Simulation summary

formula & case & functional & remark & result \\
\hline
surface step SiN(CH$_{3}$)$_{2}$* + H* → HN(CH$_{3}$)$_{2}$* + Si* over Si-terminated TaSi$_{2}$(10-12) & - & harmonic transition-state theory on r²SCAN+rVV10//rev-vdW-DF2 & the same calculation in rev-vdW-DF2 missed its lab check on barriers; the saddle is only one stage's, and another may be higher; DFT didn't follow the whole path & log10 of the forward rate constant in s⁻¹ at 200 °C, per site at unit coverages -5.0; log10 of the forward rate constant in s⁻¹ at 300 °C, per site at unit coverages -1.8; log10 of the forward rate constant in s⁻¹ at 400 °C, per site at unit coverages 0.5; common logarithm of the rate constant of the back reaction in s⁻¹ per site, at 300 °C and unit coverages 2.9 \\
gaseous GeMe3(dmae) & dmae: 2-dimethylaminoethoxo & PBE0-D3(BJ) & - & μ 1.65 D; energy of the highest-lying occupied molecular orbital -6.29 eV; theoretical ΔE$_{HOMO}$-LUMO 6.03 eV; zero-point correction 667.7 kJ/mol; S⦵(298 K) 513 J/(mol K); harmonic ν̃ of the most intense IR band 2945 cm-1 \\
amorphous indium gallium zinc oxide with an atomic ratio of In:Ga:Zn = 5:1:6 & Zn atom (bonded to 4 O; 2.90 Å from the defect) at an O vacancy (charge 0; the missing O was bonded to 1 In, 1 Ga and 2 Zn; nearest metals Ga at 1.5 Å, In at 2.0 Å, Zn at 2.1 Å, Zn at 2.8 Å and Zn at 2.9 Å) & HSE06 on r²SCAN geometries & such values missed their lab check; a learned potential made the glass & ⁶⁷Zn NQCC (C_Q) 38.2 MHz \\
α-cristobalite SiO$_{2}$(101) surface with 4.9 single silanol groups per nm² & C atom (in C12H15Hf; bonded to H, 2 C and Hf; one of 8 alike) of the adsorbed product of the step O-Hf(MeCp)2(OMe)* → O-HfH(MeCp)2* + H2C=O (earlier: Hf(MeCp)2Me(OMe) binds at O-H and loses Me as CH4), coverage 0.61 per nm² & r²SCAN ΔSCF on r²SCAN+rVV10 geometries & its lab check passed, but had no case like this; the product may have lower forms & C 1s BE (vs. E$_{vac}$ of the adsorbate-free surface, one-point calibration to experiment) 290.20 eV \\
bixbyite In$_{2}$O$_{3}$ & cobalt interstitial & r²SCAN with HSE06 band edges & a lower state may be missing; a further charge may be stable & lowest stable charge state 0.00 e \\
monoclinic HfO$_{2}$ & hafnium self-interstitial, charge -1, spin 1/2, about C1 symmetry, nucleus: Hf with 6 O at 2.11 to 2.50 Å and 3 Hf at 2.61 to 2.84 Å, part of the defect and with the most spin & DD-PBE0 on HSE06 geometries & - & net unpaired spin inside the atomic Voronoi polyhedron 0.230 electrons \\
TiN (100), bare & reaction PhNMe2 → C8H10N* + H* (by C-H scission, with the H going to the surface's N; PhNMe2 = N,N-dimethylaniline), 1.16 nm² cell & RPBE//r²SCAN+rVV10 & r2SCAN+rVV10 missed its lab check on barriers & activation barrier from the adsorbed state 1.56 eV; apparent barrier (transition state vs. separated reactants) 2.13 eV \\
isolated neutral Si–Ba diatomic system & lowest electronic state found, spin-unrestricted & scalar-relativistic r²SCAN & - & ⟨S^2⟩ at 2 Å separation 0.00; ⟨S^2⟩ at 2.2 Å separation 0.00; ⟨S^2⟩ at 2.4 Å separation 2.01 \\
β-Si$_{3}$N$_{4}$(0001) surface with 6.0 NH$_{2}$ and 6.0 NH groups per nm² & surface N atom (bonded to 2 H and Si, and to Hf of the adsorbate; donating 2 H bonds to N; level with the adsorbate-free surface's top heavy atom; one of 2 alike) beside the adsorbed product of the step Hf-N-H* + AlMe3 → Hf-N-AlMe2* + CH4 (earlier: HfCl4 binds at N-H and loses Cl as HCl, then NH3 replaces the grafted group's Cl with NH2, releasing HCl (three times)), coverage 0.67 per nm² & r²SCAN on r²SCAN+rVV10 geometries & the product may have lower forms & Bader atomic charge q(N) in the electronic ground state -1.67 e; Bader charge of N with the core hole (hole charge included) -1.47 e; range (max − min) of N 1s shifts over like atoms in the initial-state approximation 0.19 eV \\
hydroxyl-terminated alpha-Al$_{2}$O$_{3}$(1-102) with 4.1 terminal and 4.1 bridging OH groups per square nanometer & surface Al atom (bonded to 6 O; 3.1 Å below the surface's top heavy atom; one of 10 alike) & PBEsol ΔSCF on r²SCAN+rVV10 geometries & its calibration, in a metal, may not carry over & Al 2p3/2 BE (vs. E$_{vac}$, one-point calibration to experiment) 78.71 eV \\
LiNbO$_{3}$ (space group R3c), 180° domain boundary on (11-20) & the Y wall, at +1% biaxial strain across the polar axis & DFT (PBEsol) & not checked against measurements & areal energy density of the domain wall 137.8 mJ/m²; areal energy barrier for rigid domain-wall motion by one step 34.5 mJ/m²; polarisation change across the domain wall 156.5 μC cm⁻² \\
homogeneous gas reaction MoCl$_{5}$ + SiCl$_{2}$ → Mo(SiCl$_{3}$)Cl$_{4}$ (bond insertion) & - & r²SCAN-D4//ωB97X-D3(BJ) & the same calculation in ωB97M-V missed its lab check on transition metals' reaction enthalpies & reaction enthalpy ΔH$_{r}$ (298 K) -184.0 kJ/mol \\